Calculated properties

Q: What does r2SCAN+rVV10 give for CrTeS4 in P2/m (at 600 K)?
A: The median mean free path of heat-carrying phonons is 28 nm, the κ-weighted median phonon speed is 3.1 km/s and the median τph (heat carriers) is 7.7 ps.